We ran PET-MAD-S 1.6 (machine-learned potential) on rhombohedral ZrScPSe (space group R3m, No. 160) (remark: without LO-TO splitting) and found that its highest optical phonon frequency at Γ is 373 cm-1.
When trigonal Cd2MgS3 (space group P3m1, No. 156) (-1% biaxial strain in the (0001) plane) is calculated with r²SCAN (remark: without LO-TO splitting), the highest optical phonon frequency at Γ is 381 cm-1.